DFT results

We ran PBEsol on HSE06 geometries on B on Mg's site next to Na on Mg's site in MgO (Fm-3m) (charge +1, spin 1/2, about C1 symmetry, nucleus: Na with 6 O at 2.20 to 2.28 Å, part of the defect, 2.27 Å from the atom with the most spin) and found that its e²qQ/h for ²³Na is -2.09 MHz and its site spin magnetisation (Voronoi-cell integration) is 0.001 electrons.